At the GGA-PBEsol level, HfTi3Co2Au2 (space group Cm) shows an energy of formation of -0.4 eV/atom.
At the GGA-PBEsol level, ScZn2Ga (space group P4/mmm) shows an energy of formation of -0.4 eV/atom.
At the MS-PBEl level, a nanosheet of CaGe2As2 (space group R-3m) (1L) (remark: doubtful: it includes the strain energy of another functional's geometry) shows an energy of formation of -0.3 eV/atom.
At the rev-vdW-DF2 level, Mg2YAg (space group F-43m) (remark: doubtful: it includes the strain energy of another functional's geometry) shows an energy of formation of -0.2 eV/atom.
According to r²SCAN, Ti3Mo2Ni (space group P4/mmm) has an energy of formation of -0.2 eV/atom.
According to SCAN+rVV10, Mg3Y3Au2Cu (space group P-62m) (remark: doubtful: it includes the strain energy of another functional's geometry) has an energy of formation of -0.7 eV/atom.
According to r²SCAN, Co6Mg3Al2Si (space group Immm) has an energy of formation of -0.2 eV/atom.
At the MACE-MPA-0 (machine-learned potential) level, Cs2BaThS4 (space group P2/m) shows an energy of formation of -1.8 eV/atom.
At the vdW-DF2 level, Ca6AuAg (space group I4/mmm) (remark: doubtful: it includes the strain energy of another functional's geometry) shows an energy of formation of -0.4 eV/atom.
At the optB88-vdW level, K5LiSb2 (space group R-3m) shows an energy of formation of -0.6 eV/atom.
At the MACE-MPA-0 (machine-learned potential) level, Cs2U2O6BrCl (space group Pm) shows an energy of formation of -2.8 eV/atom.
At the PET-MAD-S 1.6 (machine-learned potential) level, ScZr4N5 (space group I4/m) shows an energy of formation of -2.1 eV/atom.